Task: estimate the PBEsol on HSE06 geometries result for Al-site Ge (GeAl) in alpha-Al2O3 (charge 0, spin 1/2, about C3 symmetry, nucleus: Al with 6 O at 1.84 to 1.98 Å, 2.85 Å from the atom with the most spin, mean of 3 alike) (remark: this charge is never the stable one).
Answer: aluminum-27 nuclear quadrupole coupling eQV_zz/h 1.84 MHz and site spin magnetisation (Voronoi-cell integration) -0.001 electrons

Task: estimate the DD-PBE0 on HSE06 geometries result for As on N's site in wurtzite AlN (P63mc) (charge +3, spin 1/2, about C1 symmetry, nucleus: Al with 3 N at 1.83 to 1.87 Å and 1 As at 2.28 Å, 2.28 Å from the atom with the most spin).
Answer: aluminum-27 nuclear quadrupole coupling eQV_zz/h 11.9 MHz and site spin magnetisation (Voronoi-cell integration) 0.002 electrons